| Compound | Space group | Functional | Result |
|---|---|---|---|
| CsCeF₄ | #62 | r2SCAN+U | magnetization 0.11 T |
| Cu₃NbSe₂S₂ | #35 | r²SCAN | theoretical smallest direct band-gap energy Eg,dir 2.07 eV |
| Ba4PdAu | C2/c | r2SCAN+rVV10 | ρλ along the worst axis 40.0 ×10⁻¹⁶ Ω m²; spin polarization of the current 27 % |
| Fe₃Co₄Al | #123 | r²SCAN | plasma frequency ωp 5.64 eV; RMS Fermi velocity 8.82 ×10⁵ m/s; bulk resistivity × electron mean free path 14.5 ×10⁻¹⁶ Ω m²; lowest plasma frequency ωp 5.55 eV; maximum plasma energy ħω_p 5.81 eV; resistivity × MFP along the best axis 14.4 ×10⁻¹⁶ Ω m² |
| SrHfZn4 | P6/mmm | r²SCAN | volume per atom 20.4 A^3/atom |
| ScWSi | Pnma | r²SCAN | plasma frequency ωp 3.12 eV; RMS Fermi velocity 3.92 ×10⁵ m/s; bulk resistivity × electron mean free path 20.5 ×10⁻¹⁶ Ω m²; lowest plasma frequency ωp 2.47 eV; maximum plasma energy ħω_p 3.64 eV; resistivity × MFP along the best axis 14.1 ×10⁻¹⁶ Ω m² |
| Ba₃AgSi₂O₈ | #12 | r²SCAN | average QTAIM atomic volume of Ag 14.6 Å³; average QTAIM atomic volume of Ba 23.2 Å³; average QTAIM atomic volume of Si 2.8 Å³; average QTAIM atomic volume of O 15.1 Å³ |
| K₂PbMgO₄ | #10 | r²SCAN | volume per atom 14.2 A^3/atom |
| Sr2Cu2TeO6Br2 | P21/c | r²SCAN | single-crystal elastic constant C11 64.3 GPa; single-crystal elastic constant C12 38.2 GPa; single-crystal elastic constant C13 21.7 GPa; single-crystal elastic constant C22 149 GPa; single-crystal elastic constant C23 49.1 GPa; single-crystal elastic constant C33 117 GPa |
| MgPtGa | #189 | r²SCAN | bulk modulus B 113 GPa |
| MgNi₂Ga₂ | #164 | r²SCAN | 3d-projected local density of states at the Fermi level per eV per nickel atom 0.49; 4s-projected local density of states at the Fermi level per eV per gallium atom 0.058; 4p-projected local density of states at the Fermi level per eV per gallium atom 0.39 |
| SrNb2V2O11 | Cm | r²SCAN | per-atom electron population of the occupied Nb(4d) states 2.4; niobium 4d band centre (filled states only, valence band top at zero) -3.73 eV; per-atom electron population of the occupied V(3d) states 2.9; vanadium 3d band centre (filled states only, valence band top at zero) -3.02 eV; per-atom electron population of the occupied O(2p) states 4.8; oxygen 2p band centre (filled states only, valence band top at zero) -2.13 eV |
| YSnSe | #129 | r2SCAN+rVV10 | nearest-neighbour spacing d(Sn–Sn) 2.87 angstrom; minimum Y–Se interatomic distance 2.94 angstrom |
| AgAuTeSe₃ | #11 | r2SCAN+rVV10 | absorption cross section per unit volume of a small sphere in water from 400 to 700 nm 14 μm²/μm³; absorption cross section per unit volume of a small sphere in water from 700 to 1350 nm 2.8 μm²/μm³ |
| Hg₂CdO₂(SO₄) | #2 | r2SCAN + spin-orbit coupling | valence-band spin splitting Δv 0.00 meV; linear-in-k valence-band spin-splitting parameter 0.00 eV Å; spin-splitting energy ΔE (CB) 0.00 meV; linear spin-splitting coefficient of the conduction band 0.00 eV Å |
| Ni₂PdPt₆ | #12 | r²SCAN | 3d-projected local density of states at the Fermi level per eV per nickel atom 0.31; 4d-projected local density of states at the Fermi level per eV per palladium atom 0.93; 5d-projected local density of states at the Fermi level per eV per platinum atom 0.79 |
| Ta₃Cr | #71 | r²SCAN | plasma frequency ωp 6.00 eV; RMS Fermi velocity 4.99 ×10⁵ m/s; bulk resistivity × electron mean free path 7.25 ×10⁻¹⁶ Ω m²; lowest plasma frequency ωp 4.61 eV; maximum plasma energy ħω_p 7.20 eV; resistivity × MFP along the best axis 4.92 ×10⁻¹⁶ Ω m² |
| ScZr4Rh | C2/m | r²SCAN | CIELAB lightness L* 80; CIELAB a* (+ red, − green) 1; color parameter b* 3; chroma (C*ab) 3 |
| MgInSn₄ | #14 | r²SCAN | R(450 nm) 83 %; R(550 nm) 83 %; R(633 nm) 83 %; R(650 nm) 84 % |
| NbSeS | #186 | r2SCAN+rVV10 | bulk modulus B 48 GPa |
| Li3PaSn2Se6 | C2/m | r²SCAN | average QTAIM atomic volume of Li 4.3 Å³; average QTAIM atomic volume of Pa 20.1 Å³; average QTAIM atomic volume of Sn 22.9 Å³; average QTAIM atomic volume of Se 35.6 Å³ |
| FrLi(NH₂)₂ | #180 | HSE06 | theoretical band gap 3.19 eV |
| Pd6Au5Sb | Immm | r²SCAN | EFG tensor eigenvalue Vzz for Sb -9.77 ×10²¹ V/m²; quadrupole asymmetry parameter for antimony 0.58; absolute value of the nuclear quadrupole coupling constant of antimony 128 MHz; highest Sb NQR frequency 36.4 MHz |
| C₁₄H₁₀ClN₃O₄ | #2 | r2SCAN+rVV10 | EFG tensor eigenvalue Vzz for Cl 34.9 ×10²¹ V/m²; quadrupole asymmetry parameter for chlorine 0.11; absolute value of the nuclear quadrupole coupling constant of chlorine 68.9 MHz; highest Cl NQR frequency 34.5 MHz |